Compound  Space group  Case  Functional  Remark  Defect formation energy [eV]
MgSc2RuC  P4/mmm, No. 123  Mg_i^{0}, 30-atom cell, from the pure elements  r²SCAN+SOC  doubtful: it includes the strain energy of another functional's geometry  6.13
Pt2GeSi  Pmc21  neutral Pt vacancy (site 1 of 4), 32-atom cell, from the pure elements  PET-OMAD-S (machine-learned potential)  -  1.52
La6PtSe3S2  P-1, No. 2  C_i^{0}, 36-atom cell, from the pure elements  MS-PBEl  doubtful: it includes the strain energy of another functional's geometry  1.97
In8Se7S  P3m1  neutral F interstitial, 48-atom cell, from the pure elements  DFT (LDA)  doubtful: it includes the strain energy of another functional's geometry  -2.64
Nb2Ru3Ni3Al4  P1, No. 1  V_Al^{0} (next to 5 Al, 1 Nb, 4 Ni and 4 Ru), 36-atom cell, from the pure elements  DFT-HSE06  doubtful: it includes the strain energy of another functional's geometry  3.01
ScSb5Se3Te6  P1, No. 1  V_Te^{0} (site 1 of 6), 30-atom cell, from the pure elements  mBEEF  doubtful: it includes the strain energy of another functional's geometry  1.46
Nb3WMn8  P3m1, No. 156  V_Mn^{0} (site 3 of 4), 36-atom cell, from the pure elements  DFT-r2SCAN  -  1.94
MgTaIr2  P4/mmm  neutral Ta vacancy, 32-atom cell, from the pure elements  OFR2  -  2.04
Cs2Sn2O3  R-3m, No. 166  V_Sn^{0}, 28-atom cell, from the pure elements  DFT-HSE06  doubtful: it includes the strain energy of another functional's geometry  4.38
In5GaAs5Sb  Cm, No. 8  Li_i^{0}, 36-atom cell, from the pure elements  PET-OMAD-S+D3(BJ) (machine-learned potential)  -  -0.93
Cs3Na3As2  R-3m  neutral Cs vacancy (13-fold site), 32-atom cell, from the pure elements  DFT (LDA)  doubtful: it includes the strain energy of another functional's geometry  1.39
SrHgSn  Cmc21  neutral Hg vacancy, 24-atom cell, from the pure elements  DFT-PBEsol  -  1.29
Hf7TiC8  C2/m  neutral Ti-on-Hf antisite (site 1 of 4), 32-atom cell, from the pure elements  PET-OMAD-S (machine-learned potential)  -  0.44
Pb2CdSn3S6  P-1, No. 2  Sn_i^{0}, 36-atom cell, from the pure elements  N12  doubtful: it includes the strain energy of another functional's geometry  2.53
Fe9Co2Pt  P4/mmm, No. 123  V_Fe^{0} (next to 4 Co and 10 Fe), 24-atom cell, from the pure elements  DFT (LDA)  doubtful: it includes the strain energy of another functional's geometry  2.62
RbIn4  I4/mmm, No. 139  In_Rb^{0}, 25-atom cell, In-rich  GAM  doubtful: it includes the strain energy of another functional's geometry  1.48
InGa5AlSb7  Cm, No. 8  V_Sb^{0} (site 6 of 7), 28-atom cell, from the pure elements  MS0  doubtful: it includes the strain energy of another functional's geometry  3.06
KNaLi2S2  P4mm, No. 99  K_Na^{0}, 24-atom cell, from the pure elements  DFT-r2SCAN  -  -0.18
ThTa2O7  P-1  neutral O vacancy (site 4 of 7), 40-atom cell, from the pure elements  r²SCAN+D3(BJ)-ATM  doubtful: it includes the strain energy of another functional's geometry  6.22
ZrGa2Al  I-4m2  neutral Zr-on-Al antisite, 36-atom cell, from the pure elements  r²SCAN+SOC  -  0.97
Hf4Cr2CN5  P-3m1, No. 164  Hf_Cr^{0}, 48-atom cell, from the pure elements  DFT-r2SCAN  doubtful  -2.53
WIr2Rh  Amm2, No. 38  V_Ir^{0} (site 3 of 3), 32-atom cell, from the pure elements  DFT-r2SCAN  -  2.68
Zr3PdAu2Zn3  P-62m, No. 189  H_i^{0}, 27-atom cell, from the pure elements  DFT-r2SCAN  doubtful: it includes the strain energy of another functional's geometry  0.01
RbLi2InCl6  R-3, No. 148  V_Cl^{0}, 30-atom cell, from the pure elements  DFT-PBEsol  -  2.99